At the rev-vdW-DF2//r2SCAN+rVV10 level, the reaction O-H* + SiHMe3 → O-SiMe3* + H2 (first ligand exchange) on α-cristobalite SiO2(101) at a hydroxyl coverage of 4.9 nm⁻² (one OH per silanol Si) (in-plane supercell area of 1.63 nm²) (remark: not checked against measurements) shows an adsorption energy before reaction (negative if bound) of -0.40 eV, a reaction energy (from the separated reactants to the separated products) of -1.30 eV, a reaction energy (from the separated reactants to the adsorbed products, before desorption) of -1.38 eV and a desorption energy of the gaseous product of 0.08 eV. According to r2SCAN+rVV10, the reaction N-H* + BEt3 → N-BEt2* + C2H6 (first ligand exchange) on β-phase Si3N4(0001) at coverages of 6.0 NH2 nm⁻² and 6.0 NH nm⁻² (in-plane supercell area of 1.50 nm²) (remark: not checked against measurements) has an adsorption energy before reaction (negative if bound) of -0.96 eV, a reaction energy (from the separated reactants to the separated products) of -1.48 eV, a reaction energy (from the separated reactants to the adsorbed products, before desorption) of -1.70 eV and a desorption energy of the gaseous product of 0.22 eV.